a-HfO2 with an OH site density of 6.7 sites/nm², reaction C6H15Si* + H2O → C6H16OSi + H* at a full inhibitor layer of butyl(dimethylamino)dimethylsilane (bound by SiMe2(nBu)(NMe2) + H* → SiC6H15* + C2H7N; 2.5 per nm²), simulation cell cross-section 1.19 nm²
functional: r2SCAN+rVV10
remark: this method missed its lab check on layers' densities and losses; one patch of a glass that a learned potential made
reaction energy (from the separated reactants to the adsorbed products): -0.20 eV